Simulation summary

At the r²SCAN level, ScNb5C5 (C2/m) shows a formation energy of -0.70 eV per atom. According to r²SCAN, Ca2InSn2 (P4/mbm) has a formation energy of -0.59 eV per atom. At the r²SCAN level, NbRh2Zn (I4/mmm) shows a formation energy of -0.59 eV per atom. At the r2SCAN+rVV10 level, C10H10ClNO3 (P2_1) shows a formation energy of -0.29 eV per atom. According to r2SCAN+rVV10, RbNaCd2Br6 (R3) has a formation energy of -1.34 eV per atom. At the r²SCAN level, C36 ThMg2 (P63/mmc) shows a formation energy of 0.00 eV per atom. As measured, ThMg2 (phase not stated) has a formation enthalpy of -7.5 kcal/mol (298 K). At the r²SCAN level, Ba2CaBiO5 (Cmc2_1) shows a formation energy of -2.34 eV per atom. According to r2SCAN+U+rVV10, CdVI4 (C2/m) has a formation energy of -0.74 eV per atom. At the r2SCAN+rVV10 level, SrY2S4 (Fd-3m) shows a formation energy of -2.38 eV per atom. According to r²SCAN, Na2BaCeF8 (I-4m2) has a formation energy of -3.72 eV per atom. At the r2SCAN+rVV10 level, C20H20CuN10O8 (P-1) shows a formation energy of -0.15 eV per atom. At the r²SCAN level, Pd5AgAu12 (C2/m) shows a formation energy of -0.10 eV per atom. According to r2SCAN+rVV10, C12H6O2S2 (P21/c) has a formation energy of 0.01 eV per atom. At the r²SCAN level, V2Ru2Ga (Cmcm) shows a formation energy of -0.41 eV per atom. At the r2SCAN+rVV10 level, K7Pt4(CN)16·6H2O (P-1) shows a formation energy of -0.45 eV per atom. At the r2SCAN+rVV10 level, BaAgAs2 (Cmcm) shows a formation energy of -0.71 eV per atom. At the r²SCAN level, CaCuPu2O8 (Cmmm) shows a formation energy of -2.43 eV per atom. At the r2SCAN+rVV10 level, NaRhBr4 (C2/m) shows a formation energy of -0.92 eV per atom. According to r2SCAN+rVV10, CuIn5Se8 (C2) has a formation energy of -0.64 eV per atom. At the r²SCAN level, Y3MgZn (Cmcm) shows a formation energy of -0.15 eV per atom. According to r²SCAN, Sm(IO3)3 (P2_1/c) has a formation energy of -1.05 eV per atom. In the lab, Sm(IO3)3 (phase not stated) shows a formation enthalpy of -1381 kJ/mol (298 K). At the r²SCAN level, Ag5Ga2 (C2/c) shows a formation energy of 0.01 eV per atom. At the r²SCAN level, In3Ga7Sn2 (P2/m) shows a formation energy of 0.14 eV per atom. According to r²SCAN, InTi3N2 (P6_3/mmc) has a formation energy of -1.45 eV per atom.